Simulation summary

gas-phase reaction GaH2I → GaH2 + I by a collision-limit estimate on CCSD(T)//PBE0-D3(BJ) (remark: not checked against measurements) => log10 of an upper bound on the high-pressure rate constant in s⁻¹ (200 °C) -19.3, log10 of an upper bound on the high-pressure rate constant in s⁻¹ (300 °C) -13.2, log10 of an upper bound on the high-pressure rate constant in s⁻¹ (400 °C) -8.9
HfCp(NMe2)3 adsorbed on amorphous SiO2 with 2.1 OSiMe3 and 2.1 OH per nm², coverage 0.69 per nm², intact by ωB97M-V//r2SCAN+rVV10 (remark: not checked against measurements; one small patch, and a learned potential made the glass; the surface is metastable, as it has a lower form) => adsorption energy (negative if bound) -0.92 eV